Computed values

Task: estimate the r²SCAN result for cleavage on the (01-12) plane of Ni2Al3 (space group P-3m1) (D513 structure, cut between atomic planes 1.83 Å apart, with Ni and Al outermost on both sides) (remark: the indices depend on the axes' setting, which may be turned 180° about c from the usual one).
Answer: surface broken bond density D$_{b}$ 47.2 per nm² and longitudinal elastic constant normal to the plane 296 GPa

Task: estimate the r²SCAN result for decohesion between adjacent (100) planes in Rh$_{2}$Si (space group Pnma, No. 62) (structure type: Co$_{2}$Si, cell edges: b < a < c, plane spacing at cut: 0.72 Å, termination: Rh (both sides)).
Answer: surface broken bond density D$_{b}$ 58.9 per nm² and longitudinal elastic constant normal to the plane 244 GPa